Calculated properties

Q: What does ωB97M-V/SMD//B3LYP-D4 with 12 explicit outer waters give for the complexation equilibrium [Ni(H2O)6]²⁺ + CHO2⁻ ⇌ [Ni(CHO2)(H2O)5]⁺ + H2O in water (ligand, in any protonation state: formate) (remark: this method missed its lab check; the method's mean absolute error on like measurements is 1.8 log units)?
A: The log10 K_assoc at T = 25 °C is 4.7 and the ΔG° of reaction at 25 °C is -26.7 kJ mol⁻¹.

Q: What does r2SCAN-D4/SMD//B3LYP-D4 with no outer waters give for inner-sphere complex formation in water ([ZrCl(H2O)7]³⁺ + Cl⁻ ⇌ [ZrCl2(H2O)6]²⁺ + H2O) (remark: the same calculation in ωB97M-V/SMD missed its lab check; the method's mean absolute error on like measurements is 8.8 log units)?
A: The log10 K_assoc at T = 25 °C is 9.7.

Task: estimate the r2SCAN-D4/SMD//B3LYP-D4 with 12 explicit outer waters result for the formation of [VF4(H2O)2]⁻ from [VF3(H2O)3] and F⁻ in water with release of H2O (remark: the same calculation in ωB97M-V/SMD missed its lab check; the method's mean absolute error on like measurements is 1.9 log units).
Answer: log10 K_assoc at T = 25 °C 1.2

Task: estimate the ωB97M-V/C-PCM//B3LYP-D4 with no outer waters result for the formation of [Co(C7H6N2)(H2O)5]²⁺ from [Co(H2O)6]²⁺ and C7H6N2 in aqueous solution with release of H2O (ligand, in any protonation state: benzimidazole) (remark: the same calculation in ωB97M-V/SMD missed its lab check).
Answer: log10 K_assoc at T = 25 °C 2.2

Q: What does PBE0-D3(BJ)/SMD//B3LYP-D4 with no outer waters give for the aqueous-phase ligand exchange [Co(C2O4)(H2O)4] + C2O4²⁻ → [Co(C2O4)2(H2O)2]²⁻ + 2 H2O (ligand, in any protonation state: oxalate) (remark: the same calculation in ωB97M-V/SMD missed its lab check; the method's mean absolute error on like measurements is 8.8 log units)?
A: The log10 K_assoc at T = 25 °C is 9.4.

Q: What does r2SCAN-D4/SMD//B3LYP-D4 with 12 explicit outer waters give for the reaction of aqueous [Sr(H2O)9]2+ with F- to form [SrF(H2O)7]+ and 2 H2O (remark: the same calculation in ωB97M-V/SMD missed its lab check; the method's mean absolute error on like measurements is 1.9 log units)?
A: The log10 K_assoc at T = 25 °C is 3.9.

Task: estimate the r2SCAN-D4/SMD//B3LYP-D4 with no outer waters result for the solution-phase binding step F⁻ + [CoF4(H2O)2]⁻ ⇄ [CoF5(H2O)]²⁻ + H2O (solvent: water) (remark: the same calculation in ωB97M-V/SMD missed its lab check; the method's mean absolute error on like measurements is 8.8 log units; a species may have a lower form).
Answer: log10 K_assoc at T = 25 °C 8.7

Q: What does PBE0-D3(BJ)/SMD//B3LYP-D4 with 12 explicit outer waters give for the reaction of aqueous Cu(C2H3N3)(OH) with C2H2N3⁻ to form Cu(C2H2N3)2⁻ and H2O (ligand, in any protonation state: 1,2,4-triazole) (remark: the same calculation in ωB97M-V/SMD missed its lab check; the method's mean absolute error on like measurements is 2.2 log units)?
A: The log10 K_assoc at T = 25 °C is 10.3.

Q: What does LC-ωPBE-D3(BJ)/SMD//B3LYP-D4 with no outer waters give for the aqueous equilibrium [Ge(H2O)4]²⁺ + Cl⁻ ⇌ [GeCl(H2O)2]⁺ + 2 H2O (remark: the same calculation in ωB97M-V/SMD missed its lab check; the method's mean absolute error on like measurements is 8.8 log units)?
A: The log10 K_assoc at T = 25 °C is 16.2.

Q: What does ωB97M-V/SMD//B3LYP-D4 with no outer waters give for the aqueous-phase ligand substitution [Cu(H2O)6]²⁺ + C2H2O2S²⁻ → [Cu(C2H2O2S)(H2O)3] + 3 H2O (ligand, in any protonation state: thioglycolate) (remark: this method missed its lab check; the method's mean absolute error on like measurements is 8.1 log units)?
A: The log10 K_assoc at T = 25 °C is 32.0 and the ΔG° of reaction at 25 °C is -182.9 kJ mol⁻¹.

Q: What does PBE0-D3(BJ)/SMD//B3LYP-D4 with no outer waters give for the aqueous equilibrium [GeCl5(H2O)]⁻ + Cl⁻ ⇌ [GeCl6]²⁻ + H2O (remark: the same calculation in ωB97M-V/SMD missed its lab check; the method's mean absolute error on like measurements is 8.8 log units)?
A: The log10 K_assoc at T = 25 °C is 2.7.

Q: What does r2SCAN-D4/SMD//B3LYP-D4 with no outer waters give for the aqueous equilibrium [Fe(H2O)6]²⁺ + C2H3N3 ⇌ [Fe(C2H3N3)(H2O)5]²⁺ + H2O (ligand, in any protonation state: 1,2,4-triazole) (remark: the same calculation in ωB97M-V/SMD missed its lab check; the method's mean absolute error on like measurements is 8.8 log units)?
A: The log10 K_assoc at T = 25 °C is 1.6.

Task: estimate the ωB97M-V/SMD//B3LYP-D4 with 12 explicit outer waters result for the aqueous equilibrium [Fe(H2O)6]³⁺ + NH2OH ⇌ [Fe(NH2OH)(H2O)5]³⁺ + H2O (ligand, in any protonation state: hydroxylamine) (remark: this method missed its lab check; the method's mean absolute error on like measurements is 1.8 log units).
Answer: log10 K_assoc at T = 25 °C 5.0 and ΔG° of reaction at 25 °C -28.8 kJ mol⁻¹

Q: What does r2SCAN-D4/SMD//B3LYP-D4 with 12 explicit outer waters give for the formation of [MoF7]⁻ from [MoF6(H2O)] and F⁻ in water with release of H2O (remark: the same calculation in ωB97M-V/SMD missed its lab check; the method's mean absolute error on like measurements is 1.9 log units)?
A: The log10 K_assoc at T = 25 °C is 2.9.

Task: estimate the PBE0-D3(BJ)/SMD//B3LYP-D4 with no outer waters result for the aqueous-phase ligand substitution [Cd(H2O)7]²⁺ + C2H6O7P2²⁻ → [Cd(C2H6O7P2)(H2O)4] + 3 H2O (ligand, in any protonation state: 1-hydroxyethane-1,1-diphosphonate) (remark: the same calculation in ωB97M-V/SMD missed its lab check; the method's mean absolute error on like measurements is 8.8 log units).
Answer: log10 K_assoc at T = 25 °C 16.1

Task: estimate the ωB97M-V/SMD//B3LYP-D4 with 12 explicit outer waters result for the aqueous equilibrium [Ag(H2O)4]⁺ + C3H2O4²⁻ ⇌ [Ag(C3H2O4)(H2O)]⁻ + 3 H2O (ligand, in any protonation state: malonate) (remark: this method missed its lab check; the method's mean absolute error on like measurements is 1.8 log units).
Answer: log10 K_assoc at T = 25 °C -0.1 and ΔG° of reaction at 25 °C 0.7 kJ mol⁻¹

Q: What does ωB97M-V/SMD//B3LYP-D4 with 12 explicit outer waters give for the aqueous equilibrium [Pb(NH3)5]²⁺ + NH3 ⇌ [Pb(NH3)6]²⁺ (remark: this method missed its lab check; the method's mean absolute error on like measurements is 1.8 log units; a species often fell apart among outer waters)?
A: The log10 K_assoc at T = 25 °C is -3.0 and the ΔG° of reaction at 25 °C is 17.2 kJ mol⁻¹.

Task: estimate the DLPNO-CCSD(T)/CBS//B3LYP-D4 plus ωB97M-V/SMD solvation with no outer waters result for the complexation equilibrium [Pd(H2O)4]²⁺ + C2H2N3⁻ ⇌ [Pd(C2H3N3)(OH)(H2O)2]⁺ + H2O in water (ligand, in any protonation state: 1,2,4-triazole) (remark: the same calculation in ωB97M-V/SMD missed its lab check; the method's mean absolute error on like measurements is 9.5 log units).
Answer: log10 K_assoc at T = 25 °C 25.4

Q: What does r2SCAN-D4/SMD//B3LYP-D4 with no outer waters give for the solution-phase binding step F⁻ + [MoF4(H2O)2]⁻ ⇄ [MoF5(H2O)]²⁻ + H2O (solvent: water) (remark: the same calculation in ωB97M-V/SMD missed its lab check; the method's mean absolute error on like measurements is 8.8 log units)?
A: The log10 K_assoc at T = 25 °C is 11.6.

Task: estimate the ωB97M-V/C-PCM//B3LYP-D4 with no outer waters result for the complexation equilibrium [Co(H2O)6]²⁺ + C2H3O2⁻ ⇌ [Co(C2H3O2)(H2O)5]⁺ + H2O in water (ligand, in any protonation state: acetate) (remark: the same calculation in ωB97M-V/SMD missed its lab check).
Answer: log10 K_assoc at T = 25 °C 12.3

Task: estimate the LC-ωPBE-D3(BJ)/SMD//B3LYP-D4 with no outer waters result for the solution equilibrium [In(C2H8N2)(H2O)4]^3+ + C2H8N2 <=> [In(C2H8N2)2(H2O)2]^3+ + 2 H2O with water as the solvent (ligand, in any protonation state: ethylenediamine) (remark: the same calculation in ωB97M-V/SMD missed its lab check; the method's mean absolute error on like measurements is 8.8 log units).
Answer: log10 K_assoc at T = 25 °C 17.4

Task: estimate the ωB97M-V/C-PCM//B3LYP-D4 with no outer waters result for the aqueous equilibrium [Sr(H2O)9]²⁺ + C2H4O7P2⁴⁻ ⇌ [Sr(C2H4O7P2)(H2O)5]²⁻ + 4 H2O (ligand, in any protonation state: 1-hydroxyethane-1,1-diphosphonate) (remark: the same calculation in ωB97M-V/SMD missed its lab check).
Answer: log10 K_assoc at T = 25 °C 27.3

Task: estimate the r2SCAN-D4/SMD//B3LYP-D4 with no outer waters result for the aqueous-phase ligand substitution [Ni(H2O)6]²⁺ + C5H7NO4²⁻ → [Ni(C5H7NO4)(H2O)3] + 3 H2O (ligand, in any protonation state: L-glutamate) (remark: the same calculation in ωB97M-V/SMD missed its lab check; the method's mean absolute error on like measurements is 8.8 log units).
Answer: log10 K_assoc at T = 25 °C 22.6

Q: What does ωB97M-V/SMD//B3LYP-D4 with no outer waters give for the formation of [Co(C3H3NS)(H2O)5]²⁺ from [Co(H2O)6]²⁺ and C3H3NS in aqueous solution with release of H2O (ligand, in any protonation state: thiazole) (remark: this method missed its lab check; the method's mean absolute error on like measurements is 8.1 log units)?
A: The log10 K_assoc at T = 25 °C is 1.2 and the ΔG° of reaction at 25 °C is -6.9 kJ mol⁻¹.